{"formula": "perovskite cell of 8 SrTiO3 units with 3 of its strontium atoms replaced by calcium", "case": "one quasi-random cell, stress-free, space group Pm, pseudocubic axes a ≤ b ≤ c, single domain at 0 K and fixed strain", "xc": "r2SCAN+rVV10 with PBEsol's Born charges and ε∞", "remark": "this method missed its lab check; the perovskite cell's tilts and polarity may come from its cation order; a very soft mode makes the permittivity uncertain along one axis; the cell is polar, so this may be a frozen ferroelectric's response; omits the quantum motion that keeps real SrTiO3 non-polar", "minimum eigenvalue of the total (electronic + ionic) dielectric tensor": 99.1, "principal static dielectric constant ε2 (ε1 ≤ ε2 ≤ ε3)": 202, "largest eigenvalue of the static dielectric tensor": 485}
{"formula": "decomposition of adsorbed Ir(CO)3 to adsorbed Ir(CO)2 and adsorbed CO on Al/Ir-terminated IrAl(110)", "xc": "harmonic transition-state theory on RPBE//rev-vdW-DF2", "base-10 logarithm of the forward reaction rate constant in s⁻¹ at 200 °C": 11.6, "base-10 logarithm of the forward reaction rate constant in s⁻¹ at 300 °C": 11.8, "base-10 logarithm of the forward reaction rate constant in s⁻¹ at 400 °C": 12.0, "log10(k_rev/s⁻¹) at 300 °C, per site at unit coverages": 5.1}
{"formula": "amorphous InGaZnO4 of low density (4.75 g/cm³)", "case": "O atom (bonded to 2 Ga and 1 Zn at 1.83 to 1.92 Å), defect-free, quenched sample 5", "xc": "LAK on r2SCAN geometries", "remark": "such values missed their lab check; a learned potential made the glass", "C_Q(¹⁷O) [MHz]": 5.05}
{"formula": "amorphous SiO2 with a methylated surface, used as a model of SiOCH, having 2.8 Si-CH3 and 1.4 OH per square nanometer", "case": "reaction O-[C3H9Si]* + Ta(NMe2)5 → O-Ta(NMe2)4* + [C3H9Si]NMe2 (Ta(NMe2)5 = pentakis(dimethylamido)tantalum) at a full inhibitor layer of (dimethylamino)trimethylsilane (bound by SiMe3(NMe2) + H* → SiC3H9* + C2H7N; 0.7 per nm²), lateral cell area: 1.45 nm²", "xc": "r2SCAN+rVV10", "remark": "not checked against measurements; one patch of a glass that a learned potential made; the separated products may be too high; the slab may have a lower form", "ΔE_rxn (separated reactants → separated products) [eV]": -0.42}